Relaxed structures from a DFT study of randomly placed Nb atoms on Al sites in RuAl (Pm-3m); 6.1 per 100 lattice sites, or 12% of the Al sites

They can include metastable forms, forms that only their symmetry keeps from distorting, and reference structures, such as a clean host or a free molecule. Many lattices were held, and may come from another functional. Learned potentials proposed many of the starting structures, and made any amorphous part.

A periodic cell (93 Al, 13 Nb and 106 Ru atoms), relaxed in PBEsol with the lattice free:
212
Lattice="-0.0005 -12.0086 5.9987 3.0011 -6.0061 -12.0012 15.0041 3.0031 3" pbc="T T T"
Nb 4.494 -7.502 -10.499
Al 10.493 -4.52 -10.462
Ru 2.963 -9.031 -8.99
Ru 5.992 -9.011 -8.955
Ru 6.006 -5.996 -8.96
Ru 9.009 -6.014 -8.976
Ru 12.018 -6.014 -9.01
Ru 2.978 -6.015 -8.948
Nb 4.469 -13.48 -7.492
Al 4.455 -10.485 -7.487
Al 7.518 -10.487 -7.481
Al 10.547 -10.478 -7.496
Al 4.459 -7.537 -7.479
Al 7.509 -7.516 -7.494
Al 10.557 -7.511 -7.506
Al 13.509 -7.509 -7.506
Al 4.458 -4.519 -7.486
Al 7.523 -4.51 -7.498
Al 10.556 -4.527 -7.504
Al 13.491 -4.52 -7.503
Al 16.49 -4.516 -7.513
Ru 5.986 -15.056 -5.99
Ru 2.997 -15.007 -5.993
Ru 2.967 -11.982 -5.968
Ru 5.995 -11.952 -5.997
Ru 9.009 -11.956 -5.99
Ru 12.03 -11.981 -5.969
Ru 2.977 -9.015 -5.994
Ru 5.994 -9.009 -6.005
Ru 9.012 -9.004 -5.999
Ru 12.02 -9.002 -5.994
Ru 15.009 -8.996 -6.009
Ru 17.973 -8.976 -6.024
Ru 2.989 -6.011 -5.999
Ru 5.963 -6.037 -6.034
Ru 9.038 -6.039 -6.032
Ru 12.014 -6.015 -5.997
Ru 15.012 -6.003 -6.014
Ru 3.003 -3 -6
Ru 5.969 -3.012 -6.029
Ru 9.031 -3.009 -6.023
Ru 12.012 -3.01 -5.992
Ru 14.986 -3.037 -5.98
Al 4.486 -16.529 -4.478
Al 7.517 -16.542 -4.464
Al 4.497 -13.492 -4.487
Nb 7.481 -13.529 -4.487
Al 10.495 -13.5 -4.477
Al 13.531 -13.51 -4.511
Al 4.484 -10.482 -4.485
Al 7.495 -10.477 -4.474
Al 10.521 -10.479 -4.5
Al 13.524 -10.467 -4.512
Al 16.474 -10.476 -4.489
Al 4.481 -7.525 -4.501
Al 7.485 -7.521 -4.523
Al 10.522 -7.506 -4.516
Al 13.532 -7.485 -4.518
Al 16.47 -7.509 -4.485
Nb 7.486 -4.594 -4.527
Al 1.496 -4.5 -4.496
Al 4.473 -4.516 -4.502
Al 10.522 -4.529 -4.51
Al 13.51 -4.549 -4.501
Al 16.488 -4.522 -4.482
Al 10.52 -1.518 -4.511
Al 13.533 -1.536 -4.492
Al 16.482 -1.484 -4.466
Ru 3.012 -14.999 -2.985
Ru 5.972 -15.046 -2.973
Ru 9.026 -15.026 -2.966
Ru 12.015 -15.008 -3.012
Ru 14.981 -15.033 -3.022
Ru 2.989 -12.011 -3.009
Ru 5.981 -11.981 -2.983
Ru 9.014 -12.002 -3.003
Ru 12.04 -12.022 -3.03
Ru 14.974 -11.98 -3.014
Ru 2.979 -9.002 -3
Ru 6 -9 -2.998
Ru 9.001 -8.975 -3.028
Ru 12.042 -8.97 -3.022
Ru 15 -8.999 -2.987
Ru 2.995 -6.011 -3.003
Ru 5.974 -6.038 -2.976
Ru 9.035 -6.04 -2.984
Ru 12.004 -6.016 -2.998
Ru 15.004 -6.005 -2.994
Ru 3.006 -3.003 -2.995
Ru 5.982 -3.01 -2.977
Ru 9.009 -3.035 -3.008
Ru 12.033 -3.038 -3.021
Ru 15.004 -3.017 -3
Al 4.498 -13.5 -1.518
Al 7.499 -13.509 -1.507
Al 10.539 -13.501 -1.51
Al 13.498 -13.528 -1.504
Nb 16.462 -13.515 -1.475
Al 1.474 -10.53 -1.53
Al 4.464 -10.486 -1.532
Al 7.528 -10.501 -1.522
Nb 10.552 -10.472 -1.51
Al 13.51 -10.499 -1.502
Al 16.489 -10.507 -1.484
Al 1.471 -7.501 -1.532
Al 4.483 -7.521 -1.521
Al 7.521 -7.52 -1.515
Al 10.524 -7.508 -1.474
Al 13.518 -7.486 -1.498
Al 16.479 -7.485 -1.482
Al 1.472 -4.505 -1.541
Al 4.488 -4.525 -1.524
Al 7.526 -4.516 -1.515
Al 10.522 -4.532 -1.483
Al 13.513 -4.521 -1.506
Al 16.499 -4.499 -1.499
Nb 10.536 -1.555 -1.48
Al 1.49 -1.508 -1.536
Al 4.507 -1.485 -1.481
Al 7.515 -1.477 -1.506
Al 13.532 -1.513 -1.508
Ru 2.992 -2.998 -0.058
Ru 3.013 -12.034 -0.032
Ru 5.969 -11.978 -0.041
Ru 9.017 -12.008 -0.008
Ru 12.04 -12.038 0.021
Ru 14.97 -11.989 0.023
Ru 2.973 -9.013 -0.049
Ru 6.021 -9.032 -0.037
Ru 8.989 -8.984 0.024
Ru 12.043 -8.977 0.02
Ru 14.996 -9.009 -0.006
Ru 2.966 -6.003 -0.028
Ru 6.024 -6.003 -0.043
Ru 8.998 -6.005 -0.004
Ru 12.017 -6.002 -0.005
Ru 15.002 -5.996 -0.004
Ru 6.036 -2.98 -0.04
Ru 8.98 -3.021 0.017
Ru 12.043 -3.032 0.019
Ru 14.996 -3.007 -0.012
Ru 3.005 0.024 -0.013
Ru 6.014 0.004 0.006
Ru 8.995 0.005 0.026
Ru 12.04 -0.011 0.025
Ru 14.986 0.001 -0.002
Al 1.496 -13.526 1.495
Al 4.484 -13.517 1.499
Nb 7.459 -13.478 1.489
Nb 1.472 -10.549 1.487
Al 4.488 -10.533 1.469
Al 7.493 -10.504 1.469
Al 10.536 -10.507 1.476
Al 13.501 -10.502 1.488
Al 16.5 -10.512 1.496
Al 1.482 -7.507 1.501
Nb 4.509 -7.548 1.468
Al 7.49 -7.475 1.491
Al 10.517 -7.476 1.489
Al 13.53 -7.465 1.487
Al 1.479 -4.492 1.485
Al 7.507 -4.504 1.505
Al 10.523 -4.505 1.484
Al 13.513 -4.505 1.504
Nb 4.516 -4.423 1.463
Al 4.511 -1.471 1.506
Al 7.499 -1.498 1.521
Al 10.504 -1.516 1.511
Al 13.514 -1.531 1.508
Al 10.507 1.473 1.522
Al 13.498 1.482 1.528
Ru 9.005 -9.003 2.947
Ru 3.02 -12.026 3.018
Ru 5.977 -11.977 3.014
Ru 9.02 -11.984 2.989
Ru 12.037 -12.016 2.973
Ru 14.995 -12.004 2.998
Ru 3.01 -9.03 3.027
Ru 6.012 -9.048 3.003
Ru 12.036 -8.976 2.965
Ru 14.973 -9.032 2.972
Ru 2.993 -5.971 3.003
Ru 6.004 -5.969 3.009
Ru 9.026 -5.978 2.981
Ru 12.005 -6 2.995
Ru 14.99 -5.985 2.984
Ru 6.027 -2.98 3.028
Ru 9.013 -3.007 2.988
Ru 12 -3.006 2.986
Ru 15.011 -3.006 3.003
Ru 12 -0.007 2.993
Ru 14.988 -0.017 2.976
Al 1.471 -10.528 4.488
Al 4.506 -10.507 4.518
Al 7.526 -10.527 4.508
Al 13.515 -10.512 4.495
Nb 10.547 -10.439 4.517
Al 4.513 -7.493 4.52
Nb 7.538 -7.493 4.518
Al 10.517 -7.478 4.497
Al 13.487 -7.497 4.48
Al 10.52 -4.487 4.494
Al 13.481 -4.491 4.488
Al 13.474 -1.501 4.469
Ru 6.014 -9.047 6.009
Ru 12.037 -8.987 6.027
Ru 14.957 -9.027 6.024
Ru 12.005 -5.993 6
Ru 14.951 -5.997 6.004
Ru 9.002 -9.004 6.057
Al 13.48 -7.468 7.513
Ru 14.99 -9 8.959

A periodic cell (93 Al, 13 Nb and 106 Ru atoms), relaxed in PBEsol with the lattice free:
212
Lattice="-3.0063 5.9974 -12 3.0081 -12.0031 -6.0047 -15.0192 -2.9948 -0.0011" pbc="T T T"
Al -13.559 -7.506 -16.477
Al -10.546 -7.504 -16.486
Al -7.51 -7.492 -16.46
Al -4.457 -7.5 -16.475
Al -7.503 -4.53 -16.518
Al -4.463 -4.515 -16.514
Al -1.474 -4.534 -16.509
Ru -12.003 -9.024 -15.016
Ru -9.059 -8.998 -14.993
Ru -15.066 -5.975 -15.017
Ru -12.014 -5.965 -15.023
Ru -9.038 -5.977 -15.022
Ru -5.97 -5.978 -15.023
Ru -2.985 -5.996 -14.998
Ru -0.021 -6.036 -15.01
Ru -15.035 -2.986 -15.004
Ru -12.055 -3.024 -15.038
Ru -8.988 -3.027 -15.043
Ru -6.011 -3.024 -15.019
Ru -2.957 -3.025 -15.003
Al -13.527 -10.519 -13.523
Al -10.518 -10.522 -13.505
Nb -13.54 -7.486 -13.512
Al -10.534 -7.479 -13.501
Nb -7.493 -7.479 -13.489
Al -4.472 -7.481 -13.481
Al -1.508 -7.516 -13.492
Al -13.557 -4.484 -13.521
Al -10.52 -4.483 -13.518
Al -7.501 -4.505 -13.517
Al -4.485 -4.507 -13.496
Al -1.491 -4.526 -13.487
Nb -10.524 -1.551 -13.519
Al -16.512 -1.488 -13.484
Al -13.547 -1.517 -13.516
Al -7.497 -1.522 -13.512
Al -1.492 -1.483 -13.485
Nb -7.507 1.518 -13.487
Al -4.479 1.495 -13.471
Nb -4.478 -1.528 -13.423
Ru -12.016 -9.042 -12.009
Ru -9.019 -9.041 -12.001
Ru -5.991 -9.018 -11.981
Ru -3.002 -9.007 -11.994
Ru 0.007 -9.002 -12.003
Ru -15.048 -5.972 -11.974
Ru -5.984 -5.962 -11.978
Ru -2.994 -5.987 -11.992
Ru -0.008 -6.029 -11.988
Ru -12.024 -5.931 -11.994
Ru -9.023 -5.933 -11.996
Ru -15.028 -2.995 -11.988
Ru -12.048 -3.027 -11.98
Ru -8.987 -3.03 -11.979
Ru -6.029 -3.038 -11.969
Ru -2.956 -3.035 -11.961
Ru -15.036 -0.019 -11.98
Ru -12.047 -0.039 -11.977
Ru -8.988 -0.038 -11.967
Ru -2.975 0.02 -11.959
Ru -18.016 2.986 -11.993
Ru -15.057 3.023 -11.979
Ru -12.025 3.044 -11.992
Ru -9.008 3.046 -11.99
Ru -5.977 3.014 -11.982
Ru -2.995 2.984 -11.989
Ru -6.008 -0.002 -11.942
Al -13.5 -10.501 -10.521
Al -10.526 -10.528 -10.493
Al -7.51 -10.524 -10.51
Al -4.496 -10.509 -10.518
Al -13.53 -7.494 -10.499
Nb -10.546 -7.468 -10.501
Al -7.521 -7.476 -10.517
Al -4.49 -7.472 -10.524
Al -1.499 -7.497 -10.513
Al -13.558 -4.486 -10.469
Al -4.484 -4.494 -10.461
Al -1.479 -4.529 -10.462
Al -16.516 -1.491 -10.456
Al -13.539 -1.526 -10.478
Al -10.516 -1.541 -10.463
Al -7.499 -1.529 -10.47
Al -4.487 -1.522 -10.46
Al -1.506 -1.486 -10.46
Al -16.534 1.492 -10.497
Al -13.542 1.496 -10.512
Nb -10.52 1.491 -10.469
Al -7.486 1.515 -10.475
Al -4.491 1.505 -10.467
Al -4.488 4.474 -10.479
Al -10.519 -4.46 -10.448
Al -7.504 -4.512 -10.445
Ru -12.014 -11.998 -9.01
Ru -9.045 -12.034 -9.039
Ru -6.012 -12.039 -9.042
Ru -12.031 -9.013 -8.992
Ru -9.023 -8.994 -9.015
Ru -6.019 -8.972 -9.04
Ru -2.997 -8.981 -9.029
Ru 0.044 -8.98 -9.03
Ru -15.015 -5.998 -9.002
Ru -12.045 -5.961 -8.979
Ru -9.004 -5.987 -8.976
Ru -6.011 -6.017 -9.002
Ru -2.999 -6.013 -9
Ru 0.025 -6.017 -9.004
Ru -15.027 -2.993 -8.987
Ru -12.032 -2.998 -8.983
Ru -9.007 -3 -8.984
Ru -6.005 -3 -8.992
Ru -2.99 -3.001 -8.99
Ru -15.01 0.009 -9.005
Ru -12.044 -0.025 -8.984
Ru -8.985 -0.022 -8.982
Ru -6.006 -0.003 -8.995
Ru -3.006 0.003 -8.984
Ru -8.964 3.011 -8.994
Ru -6.004 2.998 -8.988
Ru -3.003 2.999 -8.99
Al -10.538 -13.502 -7.507
Al -13.498 -10.502 -7.503
Al -10.541 -10.514 -7.495
Nb -7.594 -10.513 -7.496
Nb -4.525 -10.514 -7.517
Nb -1.41 -10.501 -7.518
Al 1.567 -10.519 -7.507
Al -13.502 -7.479 -7.517
Al -10.532 -7.483 -7.496
Al -7.513 -7.489 -7.492
Al -4.509 -7.478 -7.514
Al -1.491 -7.489 -7.526
Al -13.544 -4.482 -7.486
Al -10.517 -4.483 -7.492
Al -7.508 -4.508 -7.499
Al -4.517 -4.501 -7.536
Al -1.479 -4.518 -7.539
Al -13.542 -1.505 -7.487
Al -10.516 -1.51 -7.49
Al -7.503 -1.513 -7.496
Al -4.503 -1.502 -7.518
Al -1.487 -1.506 -7.517
Al -10.504 1.484 -7.503
Al -7.507 1.511 -7.503
Al -4.505 1.515 -7.508
Al -1.484 1.524 -7.519
Ru -12.022 -12.001 -5.999
Ru -9.053 -12.033 -5.973
Ru -6.021 -12.038 -5.981
Ru -2.984 -12.035 -5.987
Ru 0.05 -12.031 -5.992
Ru -12.016 -8.988 -6.019
Ru -9.05 -8.972 -5.984
Ru -6.004 -8.975 -5.982
Ru -3.014 -8.998 -6.005
Ru 0.072 -9 -6.003
Ru -12.021 -5.984 -6.013
Ru -9.024 -6 -6.002
Ru -6.003 -6.001 -6.001
Ru -3.018 -5.977 -6.027
Ru 0.035 -5.976 -6.043
Ru -15.038 -2.997 -6.013
Ru -12.033 -2.996 -6.01
Ru -9.013 -3.002 -6.009
Ru -6.019 -3.022 -6.031
Ru -2.969 -3.031 -6.041
Ru 0.001 -3.011 -6.02
Ru -15.025 0.016 -6.015
Ru -12.024 0.006 -6.011
Ru -9.009 0.008 -6.009
Ru -6.016 0.024 -6.03
Ru -2.964 0.028 -6.036
Al -10.535 -1.507 -4.551
Al -7.512 -1.503 -4.564
Nb -4.469 -1.512 -4.564
Al -10.554 -10.502 -4.521
Al -7.526 -10.486 -4.53
Al -13.512 -7.487 -4.542
Al -10.554 -7.484 -4.508
Al -7.527 -7.497 -4.522
Al -4.497 -7.482 -4.5
Nb -1.458 -7.482 -4.55
Al 1.531 -7.461 -4.514
Al -13.531 -4.502 -4.526
Al -10.535 -4.476 -4.528
Al -7.521 -4.499 -4.532
Al -4.505 -4.484 -4.528
Al -1.474 -4.495 -4.529
Al -13.565 -1.498 -4.548
Al -1.454 -1.518 -4.539
Al -4.489 1.51 -4.519
Al -1.477 1.52 -4.523
Ru -12.05 -6.01 -3.029
Ru -9.022 -5.998 -3.048
Ru -6.004 -5.994 -3.037
Ru -2.991 -5.984 -3.02
Ru 0.03 -5.972 -2.999
Ru -15.016 -3.006 -3.016
Ru -12.063 -2.967 -3.042
Ru -9 -2.973 -3.027
Ru -6.044 -2.993 -3.013
Ru -2.938 -3.008 -3.013
Ru 0.009 -3.016 -3.003
Ru -6.016 -0.017 -3.028
Ru -2.929 -0.011 -3.028
Al -13.531 -4.498 -1.499
Nb -10.553 -4.484 -1.526
Al -7.528 -4.507 -1.494
Al -10.551 -1.499 -1.518
Al -7.514 -1.503 -1.506
Al -4.467 -1.495 -1.518
Al -1.462 -1.51 -1.494

A periodic cell (93 Al, 13 Nb and 106 Ru atoms), relaxed in PBEsol with the lattice free:
212
Lattice="-0.0027 -6.01 11.991 -9.0114 9.0126 5.9963 -12.0121 -9.0124 -2.9937" pbc="T T T"
Al -13.485 -7.465 -1.491
Al -10.484 -7.499 -1.517
Ru -11.964 -9.002 -0.016
Ru -15.039 -5.979 0.006
Ru -11.942 -5.98 -0.001
Ru -9.04 -5.994 0.018
Ru -9.054 -3.027 0.03
Ru -6.022 -3.021 0.047
Ru -0.006 -0.006 0.025
Al -10.477 -7.516 1.54
Nb -13.443 -7.431 1.526
Al -16.536 -4.474 1.515
Al -13.504 -4.467 1.515
Al -7.562 -4.538 1.519
Al -4.493 -4.544 1.528
Al -13.497 -1.503 1.498
Al -10.512 -1.482 1.542
Al -7.566 -1.5 1.506
Al -4.509 -1.503 1.501
Al -1.472 -1.517 1.503
Al -4.521 1.544 1.491
Al -10.522 -4.494 1.558
Ru -11.975 -9.007 3.044
Ru -9.021 -9.033 3.008
Ru -15.018 -5.969 3.043
Ru -9.028 -6.015 3.014
Ru -6.028 -6.02 2.987
Ru -18.013 -3.003 3.005
Ru -15.008 -3.005 3.005
Ru -12.016 -3 3.015
Ru -9.018 -2.999 3.003
Ru -6.052 -3.034 2.956
Ru -2.997 -3.031 2.966
Ru -18.009 -0.053 3.005
Ru -15.002 -0.028 2.987
Ru -12.027 0.006 3.009
Ru -9.009 0.017 2.998
Ru -6.045 0.008 2.962
Ru -3.001 0.018 2.979
Ru -8.988 2.98 3.026
Ru -6.045 3.049 2.974
Ru -11.981 -5.971 3.058
Al -13.511 -10.498 4.515
Al -10.489 -10.524 4.521
Al -13.509 -7.492 4.539
Al -10.479 -7.501 4.535
Al -7.525 -7.533 4.484
Al -16.522 -4.469 4.527
Al -13.504 -4.472 4.534
Al -10.485 -4.472 4.529
Al -7.538 -4.52 4.479
Al -4.547 -4.523 4.465
Nb -4.578 -1.562 4.487
Al -19.511 -1.534 4.482
Al -16.498 -1.532 4.521
Al -13.507 -1.511 4.504
Al -10.513 -1.491 4.496
Al -7.557 -1.491 4.477
Nb -1.415 -1.546 4.485
Nb -16.519 1.472 4.522
Al -13.527 1.453 4.526
Al -10.503 1.473 4.517
Al -7.527 1.492 4.521
Nb -4.59 1.563 4.518
Nb -13.514 4.429 4.53
Al -10.496 4.487 4.511
Al -7.502 4.513 4.518
Ru -12.031 -12.005 5.975
Ru -15.021 -9.008 5.995
Ru -12.016 -9.001 5.988
Ru -9.003 -9.02 5.996
Ru -15.02 -5.992 5.992
Ru -12.011 -5.991 5.991
Ru -9.003 -5.998 6.002
Ru -6.038 -6.023 5.98
Ru -18.014 -2.995 6.002
Ru -15.008 -2.995 6.015
Ru -12.012 -2.987 6.004
Ru -9.008 -2.99 6.002
Ru -6.087 -3.008 6.001
Ru -2.985 -3.013 5.995
Ru -18.051 -0.034 6.016
Ru -14.999 -0.035 6.039
Ru -12.014 -0.012 6.01
Ru -9.009 -0.011 6.008
Ru -6.046 -0.007 6.035
Ru -3.01 0.003 6.022
Ru -11.985 2.954 6.03
Ru -9.005 2.991 5.992
Ru -6.039 3.033 6.044
Ru -11.987 5.989 6.035
Ru -9.016 5.999 5.995
Ru -15.026 2.98 6.063
Al -10.532 -10.509 7.441
Al -13.509 -10.484 7.493
Al -16.544 -7.49 7.465
Al -13.513 -7.492 7.471
Al -10.506 -7.486 7.453
Al -7.534 -7.521 7.47
Al -4.514 -7.509 7.47
Al -16.522 -4.504 7.495
Al -13.514 -4.513 7.494
Al -10.535 -4.481 7.477
Al -7.555 -4.504 7.498
Nb -4.531 -4.497 7.494
Al -1.478 -4.499 7.488
Al -19.498 -1.537 7.525
Al -16.525 -1.521 7.516
Al -13.495 -1.524 7.525
Al -10.512 -1.504 7.508
Al -7.551 -1.509 7.531
Al -4.516 -1.509 7.529
Al -16.557 1.471 7.529
Al -13.502 1.482 7.528
Al -10.482 1.474 7.522
Al -7.54 1.508 7.529
Al -4.517 1.516 7.53
Al -10.474 4.46 7.501
Al -7.511 4.512 7.492
Ru -11.999 -11.992 8.996
Ru -8.999 -11.973 8.983
Ru -15.039 -8.965 8.956
Ru -11.988 -8.97 8.962
Ru -9.041 -9.04 8.958
Ru -6.004 -9.019 8.973
Ru -18.014 -6.007 8.996
Ru -15.024 -6.018 8.98
Ru -12.016 -6.012 8.981
Ru -9.049 -5.985 8.964
Ru -6.044 -6.014 8.987
Ru -2.97 -5.981 9.013
Ru -20.986 -3.042 9.033
Ru -18.008 -3.013 9.012
Ru -15.017 -3.02 8.988
Ru -12.023 -3.019 9.003
Ru -9.026 -3.017 9.007
Ru -6.039 -2.995 9.005
Ru -2.983 -2.992 9.01
Ru -15.019 -0.011 8.98
Ru -12.016 -0.013 9.007
Ru -9.009 -0.012 9.013
Ru -6.013 -0.005 8.981
Ru -12.01 2.996 9.001
Ru -8.995 3.009 9.007
Ru -6.002 3.02 8.978
Ru -8.969 5.977 8.968
Al -10.498 1.496 10.448
Al -10.507 -10.481 10.475
Al -7.509 -10.516 10.512
Nb -13.518 -10.443 10.48
Al -16.518 -7.521 10.473
Al -13.515 -7.487 10.493
Al -10.534 -7.493 10.491
Nb -7.611 -7.525 10.506
Nb -4.469 -7.458 10.533
Al -19.477 -4.525 10.506
Al -16.502 -4.517 10.482
Al -13.545 -4.539 10.473
Al -10.535 -4.52 10.477
Al -7.511 -4.516 10.482
Al -4.533 -4.478 10.505
Al -1.484 -4.489 10.507
Al -16.495 -1.489 10.48
Al -13.545 -1.516 10.469
Al -10.52 -1.522 10.467
Al -7.495 -1.501 10.482
Al -4.519 -1.493 10.491
Al -13.548 1.501 10.458
Al -7.476 1.52 10.461
Al -10.492 4.494 10.467
Al -7.465 4.517 10.474
Ru -8.996 -3.036 11.949
Ru -8.979 0 11.94
Ru -12.02 3.019 11.934
Ru -15.037 -8.99 12.012
Ru -11.98 -8.983 12.019
Ru -17.998 -6.042 11.978
Ru -15.029 -6.029 11.993
Ru -12.016 -6.011 11.992
Ru -9.051 -5.976 12.012
Ru -6.031 -5.99 12.026
Ru -2.971 -5.97 12.035
Ru -17.982 -2.991 11.967
Ru -15.014 -3.017 11.991
Ru -12.049 -3.043 11.953
Ru -6.022 -3 11.99
Ru -3.015 -3.003 11.978
Ru -15.005 0.004 11.993
Ru -12.029 0.001 11.957
Ru -6.012 0.012 11.976
Ru -8.974 3.031 11.956
Nb -10.491 1.533 13.432
Al -16.524 -7.523 13.505
Nb -19.494 -4.506 13.479
Al -16.516 -4.532 13.469
Al -13.524 -4.541 13.467
Al -10.525 -4.53 13.495
Al -7.535 -4.476 13.486
Nb -10.492 -1.587 13.455
Al -16.512 -1.498 13.454
Al -13.512 -1.519 13.455
Al -7.513 -1.482 13.463
Al -4.527 -1.472 13.456
Al -7.491 1.496 13.474
Ru -15.021 -3.019 14.945
Ru -12.024 -3.069 14.99
Ru -12.012 -0.01 14.983
Ru -8.998 -0.006 14.993
Ru -6.012 0.003 14.986
Ru -9.008 2.997 14.988
Al -10.486 1.486 16.516
Al -7.512 1.477 16.496
